Computed values

r2SCAN predicts that Mo3NiB3 (space group No. 63) has a magnetic moment of 0.00 Bohr magnetons per atom.

Experimentally, Mg3N2 (Ia-3) has a cohesive energy of 442.96 kcal/mol (enthalpy of atomisation at 298.15 K). diffusion Monte Carlo on cohesion (with LDA's fixed nodes) predicts that Mg3N2 (space group No. 206) has a cohesive energy E_coh from diffusion quantum Monte Carlo of 3.72 eV/atom.